First-principles data

Formula  Symmetry  Theory  Remark  Energy of mixing from TaNbWC3 and VNbWC3 in the I4mm structure [meV/atom]
TaVNb₂W₂C₆  Amm2, No. 38  WC  doubtful: it includes the strain energy of another functional's geometry  4.934